Calculated properties

substrate-free ZrO2 film 6 cation layers thick, cut parallel to the (001) plane of the antipolar Pbca crystal, indices based on a 10.1 × 5.3 × 5.1 Å unit cell, +3% in-plane biaxial strain, no adsorbates
functional: PBEsol on r²SCAN+rVV10 geometries
remark: not checked against measurements; it may have no barrier to the lower form; only metastable
E_surf (mean of both faces, relative to the equally strained crystal): 1.44 J m-2
ΔE vs. unstrained bulk m-phase (P21/c): 556.1 meV per cation
magnitude of the vacuum-level step across the film: 0.01 eV

free-standing (111) slab of nonpolar orthorhombic (Pbcn) HfO2 with 2 cation layers, Miller indices referred to a 4.9 × 5.7 × 5.2 Å cell, clean surface
functional: r²SCAN+rVV10
remark: not checked against measurements; it may have no barrier to the lower form; only metastable
E_surf (mean of both faces): 1.67 J m-2
energy difference E − Em (m: bulk monoclinic P21/c phase): 1373.5 meV per cation
ΔE above the lowest-energy configuration found for the same film: 74 meV per cation
magnitude of the vacuum-level step across the film: 0.00 eV